Calculated properties

zinc oxide, v_Zn, charge -1, spin 1/2, about Cs symmetry, nucleus: Zn with 4 O at 1.96 to 1.98 Å, 3.56 Å from the atom with the most spin | HSE06 | quadrupole coupling eQVzz/h of ⁶⁷Zn -2.24 MHz | field-gradient asymmetry η 0.10 | net spin on the atom (in its Voronoi cell) -0.001 electrons | net p spin on the atom (in its PAW sphere) -0.001 electrons | net d spin on the atom (in its PAW sphere) 0.001 electrons
InGaZnO4 (P2/m), N on O's site next to Si on Ga's site, Ga and Zn ordered in rows, charge +1, spin 1/2, on the O site with 2 Ga and 2 Zn at a mean 2.03 Å, about C1 symmetry, nucleus: Zn with 4 O at 1.94 to 1.98 Å, 2.59 Å from the atom with the most spin | r²SCAN on HSE06 geometries | quadrupole coupling eQVzz/h of ⁶⁷Zn -6.63 MHz | net spin on the atom (in its Voronoi cell) 0.013 electrons